GdSbBr$_{6}$ (space group No. 5) / r2SCAN+rVV10 / shortest Sb–Br bond length 2.81 Å / shortest Gd–Br bond length 2.82 Å
Sr$_{2}$Bi$_{2}$Ti$_{2}$OF$_{2}$ (space group No. 139) / r²SCAN / shortest Ti–O bond length 2.07 Å / shortest Sr–F bond length 2.49 Å / shortest Bi–Ti bond length 2.95 Å
GdH$_{2}$Br (space group No. 166) / r2SCAN+rVV10 / shortest Gd–H bond length 2.20 Å / shortest Gd–Br bond length 2.93 Å
BaMo(PO$_{4}$)$_{2}$ (space group No. 2) / r2SCAN+U / shortest P–O bond length 1.51 Å / shortest Mo–O bond length 1.97 Å / shortest Ba–O bond length 2.79 Å
rhombohedral BaBiO$_{3}$ (space group No. 148) / r²SCAN / shortest Bi–O bond length 2.13 Å / shortest Ba–O bond length 2.73 Å
MgRhF$_{6}$ (space group No. 12) / r2SCAN+rVV10 / shortest Rh–F bond length 1.89 Å / shortest Mg–F bond length 1.97 Å
LaI$_{2}$F (space group No. 194) / r2SCAN+rVV10 / shortest La–F bond length 2.47 Å / shortest La–I bond length 3.33 Å
Hg$_{5}$TeSe$_{4}$ (space group No. 156) / r2SCAN+rVV10 / shortest Hg–Se bond length 2.65 Å / shortest Hg–Te bond length 2.78 Å
HfHTeCl (space group No. 160) / r2SCAN+rVV10 / shortest Hf–H bond length 2.08 Å / shortest H–Cl bond length 2.69 Å / shortest Hf–Te bond length 2.86 Å
MgZnBi (space group C2/m) / r2SCAN+rVV10 / d$_{NN}$(Zn–Zn) 2.39 Å / shortest Zn–Bi bond length 2.75 Å / shortest Mg–Zn bond length 2.85 Å
Cu$_{2}$In$_{2}$O$_{5}$ (space group No. 33) / r²SCAN / shortest Cu–O bond length 1.92 Å / shortest In–O bond length 2.13 Å
orthorhombic LaGaO$_{3}$ (space group No. 62) / r²SCAN / shortest Ga–O bond length 1.98 Å / shortest La–O bond length 2.41 Å